At the PBEsol on HSE06 geometries level, gallium-site cadmium adjacent to gallium-site indium in wurtzite GaN (space group No. 186) (charge 0, spin 1/2, about Cs symmetry, nucleus: Ga with 4 N at 1.93 to 1.95 Å, 1.94 Å from the atom with the most spin) shows an e²qQ/h for ⁶⁹Ga of 9.10 MHz and a N↑ − N↓ in the atom's Voronoi cell of -0.002 electrons.
At the r²SCAN with semicore states level, a Ga atom (bonded to 4 O at 1.82 to 1.89 Å) in amorphous indium-gallium oxide (1:1 In:Ga) (pristine structure from quench run 7) (remark: such values missed their lab check; a learned potential made the glass) shows a ⁷¹Ga quadrupole coupling constant (C_Q) of 13.6 MHz.
At the optB86b-vdW on r²SCAN geometries level, Co on O's site in IrO2 (space group P42/mnm) (rich limits set by the pure elements or spontaneous vacancies, ignoring other compounds) (remark: not checked against measurements) shows a Co impurity formation energy in the Ir-rich limit, referenced to bulk Co of 3.63 eV and a Co impurity formation energy in the O-rich limit, referenced to bulk Co of 5.05 eV.
At the DFT (r2SCAN) level, an extra N atom in amorphous Al60Ti40 (in one cell, at the highest saddle of the easiest endless path, with nearby atoms Al 1.86, Al 1.92, Ti 1.97, Ti 2.00, Ti 2.49 Å away) (remark: a learned potential made the glass) shows a N Bader charge of -2.19 e, an approximate partial molar volume of nitrogen (per atom) of 6.9 Å³, a change in the cell's magnetic moment on adding N of 0.92 μB and a maximum host-atom displacement d_max (found for aluminum) of 0.68 Å.
At the HISS level, W on Hf's site in HfO2 (space group Pca21) (net spin 2 μB at charge 0 and 3 μB at charge -1) (remark: a lower electronic state was found; such values missed their lab check) shows a PL FWHM (0 K, hole capture, initial charge -1) of 0.50 eV.
At the hybrid DFT (HSE06) level, near-interfacial N_i defect in a SiO2/Si3N4 stack (depth of 1.7 Å in amorphous SiO2 from interface 1, 3 Si neighbor(s) in charge state +1, 2 Si neighbor(s) in charge state -3) (remark: one site in one model; the defect moves or rebonds away from this site; its depth differs with its charge) shows a total spin magnetisation in charge state -2 of 1 μB, a distance from the N atom to its nearest bonded neighbor, Si, in the -2 charge state of 1.705 Å, an IAO-based partial atomic charge on N at total charge -2 of -0.80 e and a max. Hirshfeld spin per atom (N, q = -2) of 0.75 μB.
At the r²SCAN+rVV10 level, EtOH adsorbed on Ge(111), with one H on each top Ge atom (adsorbed without dissociation, 0.80/nm²) shows a net QTAIM charge of the adsorbate of -0.02 e and a vacuum level shift ΔE_vac due to adsorption of 0.01 eV.
According to rev-vdW-DF2 with spin-orbit coupling, a 6-layer stack of BN in Ab Ca Ab Ca Ab Bc stacking (anion positions in capital letters, lowest atomic plane first) (remark: not checked against measurements) has a layer-resolved CBM weight (layer 5, numbered bottom to top) of 37 % and a layer-resolved CBM weight (layer 6, numbered bottom to top) of 36 %.
According to r²SCAN+rVV10//rev-vdW-DF2, the reaction O3* → O2* + O* on Ru(10-15) precovered with 0.6 p-cymene per nm² (1.69 nm² cell, cymene: p-cymene) (remark: the same calculation in rev-vdW-DF2 missed its lab check on clean surfaces' barriers; an adsorbed state may be short-lived; it may split as it lands; the search may have missed a lower arrangement of the layer; no saddle, as the path falls straight to the products; a reactant or product has no intact minimum) has a maximum energy along the proposed path relative to the separately adsorbed products of 3.82 eV.
At the PBE0-D3(BJ)/SMD//B3LYP-D4 level, the aqueous cleavage of the Si-Ge bond of SiH2(OH)-Ge(SiH3)3 (a cluster model of SiGe) by HF2⁻ (3 further explicit waters, etchant at 1 mol/L, associative path) (remark: this method missed its lab check; no saddle was found, so a constrained structure stands in for it) shows a Gibbs free energy of the first transition state (Si-F bond formation) relative to the separated reactants at 25 °C of 45.2 kJ/mol.
At the ωB97X-D3(BJ) level, the reactant complex of the gas-phase abstraction ScCp2Cl + H → ScCp2 + HCl (doublet spin state) shows a S_rel (298 K, 1 bar, separated reactants as zero) of -99.5 J/(mol K), a Sc···H separation in the additional bonding contact between the reactants of 2.03 Å, a MBO(Sc–H) for the additional bond between reactants 1 and 2 of 0.43, a total Hirshfeld charge of the reactant 1 fragment of 0.00 e and a sum of atomic spin populations over the first reactant of 0.56.
According to harmonic transition-state theory on RPBE//rev-vdW-DF2, dissociation of adsorbed Si3H8 into adsorbed SiH3SiH2 and SiH3 on the Si-terminated (112) surface of tetragonal WSi2 carrying 4.0 N(CH3)2 per nm² (slab cell with a surface area of 1.24 nm²) (remark: the reactant is unbound in this method, so this means little) has a lg(k_fwd/s⁻¹) at 200 °C of -23.2, a lg(k_fwd/s⁻¹) at 300 °C of -17.3 and a lg(k_fwd/s⁻¹) at 400 °C of -13.2.
According to DD-r²SCAN, aluminum-site hafnium in w-AlN (M_tot = 1 μ_B at q = 0, M_tot = 2 μ_B at q = -1) (remark: the spin is unsure; such values missed their lab check) has a PL FWHM (0 K, hole capture, initial charge -1) of 0.52 eV.
At the DFT (r2SCAN) level, Ag diffusion along the coincidence interface of Cu(111) with C-terminated 3C-SiC(-1-1-1) (coincidence-site match of 13:9 surface cells, θ = 13.9°, SiC strain -1.4%, -1.4%) (remark: this method missed its lab check; an idealized interface) shows an E_seg relative to the most stable bulk Cu site (negative = bound) of -0.04 eV.
At the ωB97M-V/SMD//B3LYP-D4 level, the wet-etch step in which OH⁻(aq) breaks the Si-Si bond of SiF3-Si(SiH3)2GeH3 (cluster model of SiGe) (extra explicit waters: 3, etchant: 1 M, mechanism: associative) (remark: this method missed its lab check; no saddle was found, so a constrained structure stands in for it) shows a relative Gibbs energy of TS1 (Si-O bond forming and H transfer, 25 °C, separated reactants taken as zero) of 37.0 kJ/mol.
At the harmonic transition-state theory on r²SCAN+rVV10//rev-vdW-DF2 level, the reaction MoF6* + B* → MoF5* + BF* on Mo(321) precovered with 16.2 B per nm² (1.11 nm² cell) (remark: the same calculation in rev-vdW-DF2 missed its lab check on clean surfaces' barriers; the search may have missed a lower arrangement of the layer; may be too fast, as any rise to the separated fragments isn't counted) shows a log10 of the forward reaction rate per site in s⁻¹ at unit coverages and 200 °C of -0.1, a log10 of the forward reaction rate per site in s⁻¹ at unit coverages and 300 °C of 2.2 and a log10 of the forward reaction rate per site in s⁻¹ at unit coverages and 400 °C of 3.9.